Calculated properties

r2SCAN+rVV10 run on amorphous Hf₀.₈₇Lu₀.₁₃Ox (remark: a learned potential made the glass) finished: mass density ρm = 9.52 g cm⁻³
r2SCAN+rVV10 run on amorphous Si80Y14Mg6 oxynitride with 50% N (remark: a learned potential made the glass) finished: mass density ρm = 3.19 g cm⁻³